First-principles data

rev-vdW-DF2 gives MoF5* + AlH3* → AlH3F* + MoF4* on Mo(110) (remark: this method missed its lab check; a reactant or product has no intact minimum; further bonds break past the saddle) an activation barrier from the separately adsorbed reactants of 0.77 eV.
RPBE//rev-vdW-DF2 predicts that cyclo[CCHCH(O)CHCH](ads) + O(ads) → cyclo[CCCH(O)CHCH](ads) + OH(ads) on Ru(10-11) (remark: the barrier may be too low, as DFT didn't follow the whole path) has an activation barrier from the separately adsorbed reactants of 1.77 eV.
r2SCAN+rVV10//rev-vdW-DF2 predicts that the reaction Rh(EtCp)(CO)2* + O* → Rh(CO)2* + cyclo[C(CH2CH3)(O)CHCHCHCH]* on Rh(111) (remark: the same calculation in rev-vdW-DF2 missed its lab check; the saddle is only one stage's, and another may be higher; DFT didn't follow the whole path; the slab's lower magnetic state isn't used) has an activation barrier from the separately adsorbed reactants of 1.66 eV.